Calculated properties

a free-standing (111) film of 5 cation layers cut from rhombohedral (R3) HfO2, indexed on a 5.1 × 5.1 × 5.1 Å cell, at -1.5% biaxial strain, bare, faces named by its polarization as cut by PBEsol on r²SCAN+rVV10 geometries (remark: not checked against measurements) -> energy of the equally strained parent crystal relative to the unstrained bulk monoclinic (P21/c) phase 209.0 meV per cation
free-standing (010) slab of antipolar orthorhombic (Pbca) Hf0.5Zr0.5O2 with 6 cation layers, indexed with a = 10.0 Å, b = 5.2 Å, c = 5.1 Å, alternating Hf/Zr planes, +3% in-plane biaxial strain, unpassivated by one-shot HSE06 on r²SCAN+rVV10 orbitals and geometries (remark: not checked against measurements) -> energy of the equally strained parent crystal relative to the unstrained bulk monoclinic (P21/c) phase 132.3 meV per cation
free-standing (101) slab of tetragonal (P42/nmc) ZrO2 with 5 cation layers, indexed with a = 3.6 Å, b = 3.6 Å, c = 5.2 Å, clean slab biaxially strained by +3% by LDA on r²SCAN+rVV10 geometries (remark: not checked against measurements) -> energy of the equally strained parent crystal relative to the unstrained bulk monoclinic (P21/c) phase 128.2 meV per cation